DFT results

According to DFT-r2SCAN, rhombohedral ordered Ga0.6In0.2Al0.2N [R3m] has an effective mass of electrons of 0.27 mₑ.
According to PET-OMAD-S (machine-learned potential), orthorhombic ZrGe (zirconium monogermanide) [Pnma] has an E_f of -0.91 eV atom⁻¹.
At the PET-OMat-S (machine-learned potential) level, ZrNbCrC [P-6m2] shows an E_f of -0.07 eV atom⁻¹.
According to DFT-PBEsol, tetragonal Sr2Pd3ZnGa4 [P-4m2] (remark: doubtful) has a c-axis lattice parameter of 10.27 Å.